{"compound": "Li2Mg3BeIn2Te8", "space_group": "P-4", "method": "HSE06", "computed E_g [eV]": 2.62}
{"compound": "monoclinic SnC2O4", "space_group": "C2/c, no. 15", "method": "HSE06", "computed E_g [eV]": 3.83}
{"compound": "triclinic In8Ga23IrO48", "space_group": "P1, no. 1", "method": "HSE06", "computed E_g [eV]": 1.84}
{"compound": "K2MgP2S6", "space_group": "P21/c", "method": "an optimally tuned hybrid", "computed E_g [eV]": 5.20}
{"compound": "TcSi24O47", "space_group": "P1", "method": "HSE06", "computed E_g [eV]": 2.41}
{"compound": "hexagonal Na3Mg2NbO6", "space_group": "P6322, no. 182", "method": "r2SCAN", "computed E_g [eV]": 4.21}
{"compound": "NaSr4SiS4", "space_group": "P-42m", "method": "r2SCAN", "computed E_g [eV]": 0.57}
{"compound": "orthorhombic Mn2Fe3AlB4", "space_group": "Pmmm, no. 47", "method": "r2SCAN", "computed E_g [eV]": 0.00}
{"compound": "tetragonal Sr15CaCu32O32", "space_group": "P-4m2, no. 115", "method": "B3LYP", "computed E_g [eV]": 3.73}
{"compound": "trigonal InAlWO6", "space_group": "P321, no. 150", "method": "HSE06", "computed E_g [eV]": 4.20}
{"compound": "orthorhombic K2Cu2HfTe4", "space_group": "C222, no. 21", "method": "DD-r2SCANH with spin-orbit coupling", "computed E_g [eV]": 2.34}
{"compound": "tetragonal CdIn2SnP4", "space_group": "I-4, no. 82", "method": "r2SCAN+rVV10", "computed E_g [eV]": 0.80}